Computed values

PW91 predicts that NaLiGa2S4 [I-4, no. 82] (remark: doubtful: the cell and its end members may not have kept one structure) has an energy of mixing from NaGaS2 and LiGaS2 in the I-42d structure of 18.79 meV/atom.